Simulation summary

Within rev-vdW-DF2, the band of the Si-O stretch of O bonded to La and Si (the higher in wavenumber of 2 such; one mode per cell) at the reacting site before the step La-O-H* + HfCl4 → La-O-HfCl3* + HCl (earlier: LaCp3 binds at O-H and loses Cp as CpH, then H2O replaces the grafted group's Cp with OH, releasing CpH (twice)) on Q³ α-cristobalite SiO2(101) surface (4.9 SiOH nm⁻²) (1.6 nm² supercell) (remark: not checked against measurements; other bonds also changed, which the equation doesn't show) is found to have an integrated IR absorption intensity per cell, polarised along the surface normal of 450 km/mol.

Within PBEsol, the band of the bend of SiH bonded to Ge and two Si (4 modes per cell) at the reacting site after the step Si2H6(g) → Si2H5* + H* (at two bonded surface atoms (bare Si and bare Ge)) on H-terminated Si(110) (apart from the reaction site) (1.3 nm² supercell) (remark: not checked against measurements; the product may have lower forms) is found to have an integrated IR absorption intensity per cell, polarised along the surface normal of 2.7 km/mol.

Within PBEsol, the band of the symmetric N-H stretch of weakly hydrogen-bonded NH2 bonded to Si (one mode per cell) at the reacting site after the step N-H* + Hf(NMe2)4 → N-Hf(NMe2)3* + HNMe2 on β-Si3N4(0001) with 6.0 NH2 and 6.0 NH per nm² (1.5 nm² cell) (remark: not checked against measurements; the product may have lower forms; rough, from few k-points) is found to have an IR band intensity per simulation cell (sum over both field directions parallel to the surface) of 200 km/mol.